Formula & Case & Functional & Remark & A_iso(¹¹⁵In) [MHz] & Anisotropic ¹¹⁵In hyperfine interaction constant b (A∥ = a + 2b) [MHz] \\
\hline
c-In2O3 & nitrogen substituting for oxygen neighboring nitrogen substituting for oxygen, charge +2, spin 1, about C2 symmetry, nucleus: In with 4 O at 2.10 to 2.14 Å and 2 N at 2.25 Å, 2.25 Å from the atom with the most spin & PBEsol on HSE06 geometries & the isotropic part lacks core polarization & -79.0 & 10.1 \\